Calculated properties

Q: What does DFT (PBEsol) give for the Ge_P defect (next to 1 Ga and 3 In) in ordered In0.8Ga0.2P0.4As0.6 (space group #1) (1 in 6) (remark: doubtful)?
A: The ΔE_sub is 1.20 eV.

Q: What does DFT (PBEsol) give for the Ag_Au defect in GaAu2Sr (space group #194) (1 in 16)?
A: The ΔE_sub is 0.53 eV.

Q: What does N12 give for the Na_Li defect (site 2 of 2) in wurtz-kesterite SnCoLi2S4 (1 in 8) (remark: doubtful: it includes the strain energy of another functional's geometry)?
A: The ΔE_sub is 0.39 eV.

Q: What does DFT (PBEsol) give for the Hg_Cd defect in CdNaSb (space group #129) (1 in 8)?
A: The ΔE_sub is 0.30 eV.

Q: What does HSE06 hybrid DFT give for the Ti_Nb defect in Nb3S4 (space group #176) (1 in 12)?
A: The ΔE_sub is -0.57 eV.

Task: estimate the r2SCAN meta-GGA result for Sn substituting for Cu in Cu3N (space group Pm-3m) (1 in 24) (remark: doubtful).
Answer: ΔE_sub 1.10 eV

Task: estimate the r2SCAN+rVV10 result for the Fe_Nb defect in A15 Nb3Ge (space group #223) (1 in 24).
Answer: ΔE_sub 0.87 eV

Task: estimate the DFT (PBEsol) result for the Ti_Zr defect in ZrCaP2 (space group #166) (1 in 7).
Answer: ΔE_sub 0.91 eV

Q: What does DFT-LDA give for the C_O defect (1-fold site) in tetragonal TiPbO3 (1 in 18) (remark: doubtful: it includes the strain energy of another functional's geometry)?
A: The ΔE_sub is 8.76 eV.

Task: estimate the DFT-LDA result for the In_Mg defect (site 2 of 2) in ordered MgSn0.5Si0.5As2 (space group #82) (1 in 10) (remark: doubtful: it includes the strain energy of another functional's geometry).
Answer: ΔE_sub 1.45 eV

Task: estimate the DFT (PBEsol) result for Mg substituting for Si in Ni3Si (space group Pm-3m) (1 in 8).
Answer: ΔE_sub 1.95 eV

Task: estimate the SevenNet-0 (machine-learned potential) result for the Sn_S defect in PtS (space group #84) (1 in 16).
Answer: ΔE_sub 0.20 eV

Task: estimate the BEEF-vdW result for the Sn_Ge defect in RhZr4Ge (space group #97) (1 in 4) (remark: doubtful: it includes the strain energy of another functional's geometry).
Answer: ΔE_sub 1.12 eV

Task: estimate the DFT-LDA result for the Pb_In defect in FeInB2O6 (space group #148) (1 in 4) (remark: not the ground state; doubtful: it includes the strain energy of another functional's geometry).
Answer: ΔE_sub 2.32 eV

Task: estimate the HSE06 hybrid DFT result for Zn substituting for Pt (next to 6 Te) in Pt2Te3 (space group C2/m) (1 in 12).
Answer: ΔE_sub 1.34 eV

Task: estimate the r2SCAN meta-GGA result for the Rh_Mg defect (site 1 of 2) in Mg2SiO4 (space group #164) (1 in 12).
Answer: ΔE_sub 6.51 eV

Task: estimate the BEEF-vdW result for the Ce_W defect in W (space group #229) (1 in 32).
Answer: ΔE_sub 2.75 eV

Task: estimate the PBEsol+D3(BJ) result for In substituting for P in Mg2PN3 (space group Cmc21) (1 in 8) (remark: doubtful: it includes the strain energy of another functional's geometry).
Answer: ΔE_sub 7.79 eV

Q: What does DFT (PBEsol) give for the Pd_Cu defect in CuPt2S4 (space group #10) (1 in 4)?
A: The ΔE_sub is 0.41 eV.

Task: estimate the HSE06 hybrid DFT result for the P_Si defect (site 6 of 6) in ordered Sn0.1Ge0.3Si0.6 (space group #160) (1 in 42) (remark: doubtful: it includes the strain energy of another functional's geometry).
Answer: ΔE_sub 0.74 eV

Task: estimate the DFT (PBEsol) result for the N_S defect in LuLiS2 (space group #166) (1 in 14).
Answer: ΔE_sub 3.11 eV

Task: estimate the BEEF-vdW result for Mn substituting for V in Ta2NbVN4 (space group P-6m2) (1 in 4) (remark: doubtful).
Answer: ΔE_sub 2.19 eV

Task: estimate the r2SCAN meta-GGA result for the Nb_Ti defect in TiCs2P2 (space group #72) (1 in 6).
Answer: ΔE_sub 0.92 eV

Q: What does r2SCAN+rVV10 give for the Pd_Zn defect in kesterite ZnCu2GeS4 (1 in 5)?
A: The ΔE_sub is 2.06 eV.

Task: estimate the SevenNet-0 (machine-learned potential) result for the C_N defect (site 2 of 4) in ordered Hf0.375Zr0.625N (space group #2) (1 in 16).
Answer: ΔE_sub 1.29 eV

Task: estimate the PET-OMat-S (machine-learned potential) result for Y substituting for Gd in GdPd2In (space group Fm-3m) (1 in 8).
Answer: ΔE_sub -0.18 eV

Task: estimate the r2SCAN+SOC result for Cl substituting for Se in Ag2HgGeS2Se2 (space group Fmm2) (1 in 8) (remark: doubtful: it includes the strain energy of another functional's geometry).
Answer: ΔE_sub -0.01 eV

Task: estimate the r2SCAN meta-GGA result for As substituting for Te (site 1 of 2) in Cu2HgSiSTe3 (space group Cm) (1 in 12).
Answer: ΔE_sub 0.50 eV

Task: estimate the r2SCAN meta-GGA result for the Ge_As defect (next to 3 Al and 1 In) in Al3In4As7 (space group #44) (1 in 14).
Answer: ΔE_sub 1.86 eV

Q: What does rev-vdW-DF2 give for the Fe_Ta defect in C15 Cr2Ta (1 in 8) (remark: doubtful: it includes the strain energy of another functional's geometry)?
A: The ΔE_sub is 1.31 eV.

Q: What does r2SCAN meta-GGA give for the Ge_P defect in ZrAgPO5 (space group #15) (1 in 4)?
A: The ΔE_sub is 3.93 eV.

Q: What does PET-MAD-S 1.6+D3(BJ) (machine-learned potential) give for the Ge_Ga defect (next to 3 As and 1 P) in ordered GaP0.125As0.875 (space group #121) (1 in 16)?
A: The ΔE_sub is 1.03 eV.